Computed values

r²SCAN predicts that the (010) surface of WRu6Al5 [Cmmm] (19.0 Å film) has a ⟨d_NN⟩ of 2.576 Å, a film thickness measured between the outermost atomic centers of 16.97 Å and a shortest nearest-neighbor distance of 2.539 Å.
r²SCAN predicts that the (101̄0) facet of hexagonal PdYZn [P6̄2m] (thickness t = 6.2 Å) has a ⟨d_NN⟩ of 2.716 Å, a film thickness measured between the outermost atomic centers of 4.755 Å and a shortest nearest-neighbor distance of 2.656 Å.
r²SCAN predicts that the (010) facet of orthorhombic SiTi [Cmcm] (thickness t = 18.6 Å) has a ⟨d_NN⟩ of 2.502 Å, a film thickness measured between the outermost atomic centers of 16.34 Å and a shortest nearest-neighbor distance of 2.381 Å.
PBEsol gives the (101) facet of tetragonal Fe₂Si [P4/mmm] (thickness t = 10.5 Å) a ⟨d_NN⟩ of 2.349 Å, a film thickness measured between the outermost atomic centers of 9.612 Å and a shortest nearest-neighbor distance of 2.300 Å.
HSE06 predicts that the (101̄0) facet of trigonal CdO₃Sr₂ [P3̄m1] (thickness t = 12.3 Å) has a ⟨d_NN⟩ of 2.293 Å, a film thickness measured between the outermost atomic centers of 11.32 Å and a shortest nearest-neighbor distance of 2.144 Å.
r²SCAN predicts that the (112̄0) facet of trigonal CN₃Nb₃W [P3m1] (thickness t = 5.9 Å) has a ⟨d_NN⟩ of 2.097 Å, a film thickness measured between the outermost atomic centers of 4.332 Å and a shortest nearest-neighbor distance of 2.007 Å.
r²SCAN gives the (100) surface of ZrTi3N4 [I4/mmm] (10.8 Å film) a ⟨d_NN⟩ of 2.100 Å, a film thickness measured between the outermost atomic centers of 8.835 Å and a shortest nearest-neighbor distance of 2.034 Å.
r²SCAN gives the (11-20) surface of AgCu3Ni2Sn2 [R-3m] (4.3 Å film) a ⟨d_NN⟩ of 2.519 Å, a film thickness measured between the outermost atomic centers of 2.736 Å and a shortest nearest-neighbor distance of 2.442 Å.
PBEsol gives the (112̄0) facet of trigonal CoCu₂Ni [P3m1] (thickness t = 3.7 Å) a ⟨d_NN⟩ of 2.353 Å, a film thickness measured between the outermost atomic centers of 2.427 Å and a shortest nearest-neighbor distance of 2.158 Å.
r²SCAN predicts that the (101̄1) facet of rhombohedral AgRu₂Y₄ [R3̄m] (thickness t = 8.2 Å) has a ⟨d_NN⟩ of 2.753 Å, a film thickness measured between the outermost atomic centers of 6.660 Å and a shortest nearest-neighbor distance of 2.522 Å.
r2SCAN+D3(BJ) predicts that a freestanding sheet of monoclinic F₃OV [P2₁/c] (number of layers: 1) has a ⟨d_NN⟩ of 1.701 Å, a geometric thickness (center to center of the outermost atoms) of 4.231 Å, a cell parameter a of 4.706 Å and a length of lattice vector b of 9.222 Å.
r²SCAN predicts that the (100) facet of monoclinic ordered Hf₀.₅Ti₀.₅N [C2/m] (thickness t = 13.9 Å) has a ⟨d_NN⟩ of 2.093 Å, a film thickness measured between the outermost atomic centers of 12.37 Å and a shortest nearest-neighbor distance of 1.973 Å.
HSE06 predicts that the (010) surface of Tl2ZrSe3 [P21/m] (8.0 Å film) has a ⟨d_NN⟩ of 2.697 Å, a film thickness measured between the outermost atomic centers of 6.930 Å and a shortest nearest-neighbor distance of 2.490 Å.
r²SCAN predicts that the (112̄0) facet of hexagonal Co₇Fe [P6̄m2] (thickness t = 6.1 Å) has a ⟨d_NN⟩ of 2.375 Å, a film thickness measured between the outermost atomic centers of 5.260 Å and a shortest nearest-neighbor distance of 2.349 Å.
r²SCAN predicts that the (110) facet of tetragonal ordered Ba₀.₅Sr₁.₅Zn [P4mm] (thickness t = 11.1 Å) has a ⟨d_NN⟩ of 3.252 Å, a film thickness measured between the outermost atomic centers of 8.933 Å and a shortest nearest-neighbor distance of 3.192 Å.
PBEsol predicts that the (100) facet of orthorhombic Fe₃Ir [Pmmn] (thickness t = 6.0 Å) (remark: doubtful) has a ⟨d_NN⟩ of 2.475 Å, a film thickness measured between the outermost atomic centers of 4.090 Å and a shortest nearest-neighbor distance of 2.469 Å.
r²SCAN predicts that the (100) facet of tetragonal GeHfSe [P4/nmm] (thickness t = 3.7 Å) has a ⟨d_NN⟩ of 2.591 Å, a film thickness measured between the outermost atomic centers of 3.200 Å and a shortest nearest-neighbor distance of 2.486 Å.
r²SCAN gives the (100) facet of tetragonal Cl₂CuFK [I4/mcm] (thickness t = 7.0 Å) a ⟨d_NN⟩ of 2.280 Å, a film thickness measured between the outermost atomic centers of 6.584 Å and a shortest nearest-neighbor distance of 1.944 Å.
r²SCAN predicts that the (112̄0) facet of rhombohedral AlRu₄Ta₃ [R3̄m] (thickness t = 6.6 Å) has a ⟨d_NN⟩ of 2.617 Å, a film thickness measured between the outermost atomic centers of 4.588 Å and a shortest nearest-neighbor distance of 2.562 Å.
r²SCAN gives the (100) facet of tetragonal Al₂Pt₅Y [I4/mmm] (thickness t = 6.1 Å) a ⟨d_NN⟩ of 2.603 Å, a film thickness measured between the outermost atomic centers of 4.356 Å and a shortest nearest-neighbor distance of 2.468 Å.
r²SCAN gives the (100) facet of tetragonal CuGa₂Hf₂ [P4/mbm] (thickness t = 9.5 Å) a ⟨d_NN⟩ of 2.589 Å, a film thickness measured between the outermost atomic centers of 8.806 Å and a shortest nearest-neighbor distance of 2.419 Å.
HSE06 gives the (001) facet of orthorhombic NaP [P2₁2₁2₁] (thickness t = 5.0 Å) a ⟨d_NN⟩ of 2.531 Å, a film thickness measured between the outermost atomic centers of 4.088 Å and a shortest nearest-neighbor distance of 2.236 Å.
PBEsol predicts that the (110) facet of cubic CoMnRhTi [F4̄3m] (thickness t = 6.3 Å) has a ⟨d_NN⟩ of 2.492 Å, a film thickness measured between the outermost atomic centers of 4.410 Å and a shortest nearest-neighbor distance of 2.392 Å.
r²SCAN predicts that the (101) surface of Nb5Mo4 [I4/mmm] (12.1 Å film) has a ⟨d_NN⟩ of 2.655 Å, a film thickness measured between the outermost atomic centers of 10.83 Å and a shortest nearest-neighbor distance of 2.487 Å.
PBEsol predicts that a (010) film of CrIrNi (about 8 Å thick (on the ordered crystal's own axes), with V for the outermost Cr) has a ⟨d_NN⟩ of 2.466 Å, a geometric thickness (center to center of the outermost atoms) of 6.224 Å and a nearest-neighbour separation between a substitutional atom and the host film of 2.483 Å.
r²SCAN predicts that the (110) surface of Zr2Ag3 [I4/mmm] (7.1 Å film) has a ⟨d_NN⟩ of 2.854 Å, a film thickness measured between the outermost atomic centers of 4.730 Å and a shortest nearest-neighbor distance of 2.823 Å.
PBEsol predicts that the (112̄0) facet of rhombohedral ordered InAs₀.₂Sb₀.₈ [R3̄m] (thickness t = 6.3 Å) has a ⟨d_NN⟩ of 2.916 Å, a film thickness measured between the outermost atomic centers of 5.655 Å and a shortest nearest-neighbor distance of 2.697 Å.
PBEsol predicts that a (001) film of Ta5Mo2 (about 14 Å thick ({310} on the underlying cubic axes), with Hf for the outermost Ta) has a ⟨d_NN⟩ of 2.718 Å, a geometric thickness (center to center of the outermost atoms) of 13.27 Å and a nearest-neighbour separation between a substitutional atom and the host film of 2.690 Å.
r²SCAN predicts that the (110) facet of cubic AuBi [Fm3̄m] (thickness t = 14.4 Å) has a ⟨d_NN⟩ of 2.888 Å, a film thickness measured between the outermost atomic centers of 12.33 Å and a shortest nearest-neighbor distance of 2.825 Å.
r²SCAN gives the (101̄1) facet of rhombohedral CPd₂V₂ [R3̄m] (thickness t = 9.8 Å) a ⟨d_NN⟩ of 2.244 Å, a film thickness measured between the outermost atomic centers of 8.753 Å and a shortest nearest-neighbor distance of 1.967 Å.
r²SCAN predicts that the (110) facet of tetragonal AgNi₂Si [P4/mmm] (thickness t = 3.9 Å) has a ⟨d_NN⟩ of 2.409 Å, a film thickness measured between the outermost atomic centers of 2.169 Å and a shortest nearest-neighbor distance of 2.304 Å.
r²SCAN predicts that the (10-11) surface of Pt3Te2 [R32] (14.1 Å film) has a ⟨d_NN⟩ of 2.638 Å, a film thickness measured between the outermost atomic centers of 12.17 Å and a shortest nearest-neighbor distance of 2.618 Å.